First-principles data

According to DFT (LDA), Pb substituting for Bi (site 2 of 2) in CsBi2Br7 (P-1) (1 in 8) has a computed largest energy gap near the Fermi level of 2.372 eV and a computed ε(lowest unoccupied) − ε(highest occupied) of 0.149 eV.